Computed values

With BEEF-vdW, we obtain for Al2SSe2 (Cc) an energy of formation of -0.95 eV per atom. With rigid-ion Morse (force field), we obtain for tetragonal germania (applied [001]–[100] shear of +5.4%) an energy relative to the unstrained cell of 14.46 meV/atom and a shear stress of 9.103 GPa.